First-principles data

Calculations on tetragonal TiNb<sub>2</sub>Mn<sub>3</sub> (P4/mmm) with PET-OMat-S (machine-learned potential) yield a minimum optical phonon frequency ω<sub>min</sub> at the Γ point (imaginary modes negative) of 95.45 cm-1.
With Stillinger-Weber (force field), we obtain for Cd3SSeTe (P63mc) a minimum optical phonon frequency ω<sub>min</sub> at the Γ point (imaginary modes negative) of 31.17 cm-1.